DFT results

Crystal & Space group & Case & Functional & Remark & Result \\
\hline
SnHfO4 & Cmmm, #65 & - & an optimally tuned hybrid (PBE-based, with a spin-orbit correction) & - & offset of the lowest direct gap above the band gap, calculated with the optimally tuned hybrid 0.00 eV \\
In3AgSb2Te2(010) slab & Fmm2, #42 & against: water & band alignment (HSE06, as a correction to r2SCAN+rVV10) & - & HSE06 driving force for photocatalytic H₂ evolution at pH 7 -0.29 eV; depth of the valence band edge below the water oxidation level at pH 7 with the HSE06 hybrid functional -0.32 eV; lesser of the H₂ and O₂ evolution margins in neutral water at the lowest-energy facet with the HSE06 hybrid functional -0.32 eV \\
AlErF6 & Fm-3m, #225 & - & HSE06 & 4f levels left out & theoretical energy band gap 9.59 eV \\
T2-MgAl2C2 & P-3m1 & - & r2SCAN & - & calculated density 2.99 g/cm^3; formation energy with respect to competing phases -38 meV per atom; cohesion energy 5.02 eV atom⁻¹ \\
CaTaN2 & R-3m & neutral N vacancy & r2SCAN & - & change in total supercell magnetisation on introducing a vacancy 0.00 Bohr magnetons \\
SrSiO3 & P-1 & - & G0W0 from r2SCAN & - & theoretical E_g,dir − E_g (G0W0, no excitonic effects) 0.00 eV \\
HgCu2GeTe2S2(012) slab & Fmm2, #42 & - & r2SCAN & - & surface formation energy 0.33 J/m2 \\
HfSc4N4 & I4/m, #87 & - & PBEsol & - & shear modulus G 129 GPa; elastic modulus 312 GPa \\
Ta5Sn & Cmmm & - & r2SCAN & - & calculated density 15.36 g/cm^3; formation energy with respect to competing phases 40 meV per atom; cohesion energy 7.22 eV atom⁻¹; Fermi-level density of states 0.56 per eV per atom \\
ZrHf2Ge2 & P4/mbm, #127 & - & r2SCAN & - & shear modulus G 91 GPa; elastic modulus 224 GPa \\
Be3Nb & R-3m, #166 & face: (0 0 1) & r2SCAN & - & contribution of {001} to the surface area of the equilibrium crystal shape (ECS) 12 % \\
AgB26N27 & Cm, #8 & - & r2SCAN+rVV10 & - & enthalpy of formation -1.24 eV atom⁻¹ \\
In4CdAs4Se & R3m, #160 & - & HSE06 with spin-orbit coupling where it matters, at 300 K & - & valence-band DOS effective mass m_d* from HSE06 0.41 m0 \\
Rh2ZrSi2 & I4/mmm, #139 & - & r2SCAN & - & cell volume per atom 15.2 Å³ per atom \\
NaTmMo2O8 & P4/nnc & - & r2SCAN & 4f levels left out & theoretical energy band gap 3.36 eV \\
Rh4Ti & I4/m, #87 & neutral Rh vacancy defect & r2SCAN & - & change in total supercell magnetisation on introducing a vacancy 0.00 Bohr magnetons \\
WHf15O32 & P1, #1 & - & r2SCAN & - & theoretical energy band gap 1.66 eV \\
Ba24Ge7MoO40 & I-4m2, #119 & - & r2SCANh & - & cell volume per atom 17.3 Å³ per atom \\
spinel CdDy2S4 & - & neutral S vacancy defect, S-rich chemical potentials & r2SCAN+rVV10 & - & energy of formation 3.94 eV \\
HfCa2O4 & Pbam, #55 & - & HSE06 & - & theoretical smallest valence-to-conduction band separation at the same k-point 5.48 eV; calculated density 5.82 g/cm^3; formation energy with respect to competing phases 0 meV per atom \\
SnSr2 & Pnma, #62 & start: HSE06 & GW (G0W0 from HSE06) & - & theoretical energy band gap 0.79 eV \\
anti-Ruddlesden-Popper Ca4Sb2O(001) slab & - & - & band alignment in G0W0 (on r2SCAN's bands) & - & E_vac − E_VBM (G0W0, lowest-energy surface) 4.72 eV; E_vac − E_CBM (G_0W_0) 2.58 eV \\
Al2Fe3La & Cmmm, #65 & - & r2SCAN & - & compression modulus 91 GPa \\
Be2MgP2 & P-3m1, #164 & - & HSE06 & - & theoretical smallest valence-to-conduction band separation at the same k-point 3.51 eV \\